Crystal	Symmetry	System	Theory	Remark	Result
β-Si3N4	-	B hopping between interstitial positions, +1 charge state	RPA+ on HSE06's orbitals	this method missed its lab check	migration barrier (along [0 0 1]) 0.92 eV
θ-Al2O3	-	Ga hopping between interstitial positions, +3 charge state	DFT (r2SCAN)	-	migration barrier (along [0 1 0]) 0.69 eV; upper bound on the migration barrier (within the (1 0 0) plane) 1.32 eV; upper bound on the migration barrier (in all three dimensions) 1.41 eV
anatase TiO2	-	migration of the In_Ti–Va_Ti pair, -5 charge state	DFT (r2SCAN)	The guest and the vacancy have formal charges of one sign, so they may repel, and be kept together only by the definition	migration barrier (along [0 1 0]) 2.11 eV; top of the highest hop in which the guest moves 1.95 eV; upper bound on the migration barrier (in all three dimensions) 2.39 eV
InAlAs2	R3m	Al migration by the vacancy mechanism, charge: 3, path: the easiest	HSE06 on a learned potential's paths	-	migration barrier 1.76 eV
α-quartz GeO2	-	Cl hopping between interstitial positions, +1 charge state	RPA+ on r2SCAN's orbitals	this method missed its lab check	migration barrier (along [0 0 1]) 0.91 eV
SiC	-	Zr migration by the interstitial mechanism, 3C, charge +4	hybrid DFT (HSE06)	In r2SCAN a form with the displaced host atom further from the guest, or the host further rearranged, lies up to 0.5 eV below the lowest compact form; this method missed its lab check	migration barrier (in all three dimensions) 2.85 eV
rutile SnO2	-	B hopping between interstitial positions, +3 charge state	RPA+ on HSE06's orbitals	this method missed its lab check	migration barrier (along [0 0 1]) 1.02 eV
hexagonal La2O3	-	Mn hopping between interstitial positions, +3 charge state, unpaired electrons: 4	hybrid DFT (HSE06)	The lowest form's or the saddle's largest moves, in the smaller cell and then in HSE06, add up to over 0.8 Å, so HSE06's value is less sure	migration barrier (within the (0 0 1) plane) 1.14 eV
diamond-cubic Si	-	migration of the Bi_Si–Va_Si pair, -1 charge state, unpaired electrons: 2	RPA+ on HSE06's orbitals	If the spin changes on the way, to 0 unpaired electrons, the barrier in r2SCAN could be as low as 1.65 eV; If the spin changes on the way, to 0 unpaired electrons, the barrier in HSE06 could be as low as 1.52 eV; The program warned of gap_may_close and lost_moment; this method missed its lab check	migration barrier (in all three dimensions) 1.78 eV
BN	P63/mmc	Au migration by the interstitial mechanism, hexagonal, charge -1	DFT (r2SCAN)	-	migration barrier (within the (0 0 1) plane) 0.27 eV
rocksalt MgS	-	Va_Mg migration, -2 charge state	DFT (r2SCAN)	not checked against measurements	migration barrier (one hop, over the shortest distance, 3.68 Å) 1.22 eV
monoclinic ZrO2	-	Ta hopping between interstitial positions, +5 charge state	RPA+ on HSE06's orbitals	The lowest form's or the saddle's largest moves, in the smaller cell and then in HSE06, add up to over 0.8 Å, so HSE06's value is less sure; In earlier runs, with structures that HSE06 relaxed itself, its barrier was 2.10 eV, so r2SCAN's may not suit this or the later methods; this method missed its lab check	migration barrier (along [1 0 1]) 2.23 eV
bixbyite Y2O3	-	migration of the Cl_O–Va_O pair, +1 charge state	RPA+ on r2SCAN's orbitals	At the highest saddle the closed shell isn't the lowest electronic state; If the spin changes on the way, to 2 unpaired electrons, the barrier in r2SCAN could be as low as 2.29 eV; r2SCAN's gap at that k-point is only 0.42 eV in one structure, and the RPA is unsure at small gaps; this method missed its lab check	migration barrier (in all three dimensions) 2.44 eV
monoclinic HfO2	-	Al hopping between interstitial positions, +3 charge state	DFT (r2SCAN)	this method missed its lab check	migration barrier (within the (1 0 0) plane) 2.44 eV
rocksalt SrTe	-	Va_Te migration, +2 charge state	RPA+ on HSE06's orbitals	not checked against measurements	migration barrier (one hop, over the shortest distance, 4.74 Å) 1.78 eV
zincblende InP	-	Ca hopping between interstitial positions, +2 charge state	hybrid DFT (HSE06)	-	migration barrier (in all three dimensions) 1.38 eV
Pt	Fm-3m	N migration by the interstitial mechanism, fcc	DFT (r2SCAN)	-	migration barrier (in all three dimensions) 1.81 eV
zincblende AlAs	-	O hopping between interstitial positions, -2 charge state	DFT (r2SCAN)	-	migration barrier (in all three dimensions) 2.49 eV
tetragonal TiSrO3	-	Va_Sr migration, -2 charge state	RPA+ on r2SCAN's orbitals	In 80 sites r2SCAN's value is 4.28 eV, so it may not be converged with the cell's size; not checked against measurements	migration barrier (one hop, over the second shortest distance, 3.91 Å) 4.17 eV
HfSiO4	I41/amd	As migration by the interstitial mechanism, zircon-type, charge -1	DFT (r2SCAN)	-	migration barrier (along [0 0 1]) 0.70 eV; upper bound on the migration barrier (in all three dimensions) 1.30 eV
rocksalt MgO	-	F hopping between interstitial positions, +1 charge state	CCSD(T) embedded in RPA+	At the highest saddle the closed shell isn't the lowest electronic state; A doubles amplitude reaches 0.26, so one determinant may be a poor start; this method missed its lab check	migration barrier (in all three dimensions) 2.78 eV
Bi-I	-	Va_Bi migration, path: the easiest	r2SCAN+rVV10 on a learned potential's paths	-	migration barrier 0.10 eV
zircon-type ZrSiO4	-	Cu hopping between interstitial positions, +2 charge state, unpaired electrons: 1	RPA+ on HSE06's orbitals	this method missed its lab check	migration barrier (along [0 0 1]) 0.31 eV
garnet Al5Y3O12	-	Li hopping between interstitial positions, +1 charge state	RPA+ on r2SCAN's orbitals	this method missed its lab check	migration barrier (in all three dimensions) 0.28 eV